First-principles data

rev-vdW-DF2//r2SCAN+rVV10 run on fluorinated m-ZrO2(-111) with 18.0 F/nm², reaction Zr(NMe2)2* + F* + HNMe2(g) → Zr(NMe2)3* + HF(g) at a top Zr atom (originally bonded to 6 F; already out on the surface, 6.4 Å from its lattice site), 1.33 nm² supercell with the surface rebuilt (remark: not checked against measurements; includes a rearrangement of the surface; the last uptake includes an O atom's return to its site; the surface has many rebuilt forms, and lower ones may exist; the surface is metastable, as it has a lower form) finished: energy change on ligand uptake = 1.28 eV
DFT (r2SCAN) run on monoclinic hafnium oxide, Si_Hf–Li_i, global-minimum configuration found for each charge state (remark: not checked against measurements) finished: relaxation volume ΔV_rel of the -1 charge state, Fermi energy at the valence band edge = 10.7 Å³, relaxation volume for q = -1, E_F at the CBM = 9.9 Å³, dE_f/dε_∥ ((001) biaxial strain, tension positive, charge state -1, E_F = E_VBM) = -201 meV/%, strain derivative of the defect formation energy under uniaxial tension along [100], charge state -1, Fermi level at the VBM = -139 meV/%
DFT (r2SCAN) run on platinum segregated at the Ru(0001)∥O-terminated α-quartz SiO2(0001) coincidence interface, areal solute density 1/0.82 nm⁻², commensurate 13:4 surface cells, θ = 13.9°, ε(SiO2) = -0.9%, -0.9% (remark: not checked against measurements; an idealized interface, with no sites tried inside the SiO2) finished: minimum segregation energy over all sites, relative to a substitutional site in bulk Ru (negative if bound) = -0.26 eV
r2SCAN+rVV10 run on SiMe3Cl adsorbed on fluorinated anatase TiO2(001), with 4.7 terminal F per nm², adsorbed without dissociation, 0.78/nm² (remark: the real surface's reconstruction is left out; at best metastable, as a reacted form is lower in r2SCAN+rVV10) finished: shortest Cl(adsorbate)-Ti(surface) bond length = 2.60 Å, largest Δd(Si-Cl) on adsorption = 0.060 Å
r2SCAN ΔSCF on HSE06 geometries run on Al0.25Ga0.75N grown pseudomorphically on GaN(0001), N atom (bonded to 3 Ga at 1.87 to 2.02 Å and 1 Al at 1.91 Å; 3.2 Å from the defect's centre; 1.0 Å into the Al0.25Ga0.75N from the interface at the Ga face (0001) of GaN) at an N vacancy (charge +3; 1.0 Å into the Al0.25Ga0.75N from the interface at the Ga face (0001) of GaN) in a stack (remark: atoms' shifts narrowly missed their lab check; one small model of the interface; the alloy is an ordered stand-in; includes this model's interface dipole) finished: shift in the nitrogen 1s core-electron binding energy from its mean inside the pristine GaN = 1.25 eV
HSE06 on r2SCAN geometries run on non-crystalline In–Ga–Zn oxide with [In]:[Ga]:[Zn] = 3:2:1, O atom (bonded to 1 In, 1 Ga and 1 Zn at 1.82 to 2.05 Å), sample 6, generated by quenching, no defect introduced (remark: such values missed their lab check; a learned potential made the glass) finished: nuclear quadrupole coupling constant C_Q of ¹⁷O = 3.41 MHz
PBEsol at r2SCAN's lattice run on sinoite (disilicon dinitride oxide), C_N–N_O, C1 geometry, q = +2 finished: C-N bond distance at the defect site = 1.336 Å
PBEsol on rescaled r2SCAN geometries run on Al-Hf compound Al3Hf (I4/mmm), free-standing (112) slab, 0.94 nm thick,, D022-type, 4 atomic planes (remark: this method missed its lab check on elements' work functions) finished: Φ = 4.16 eV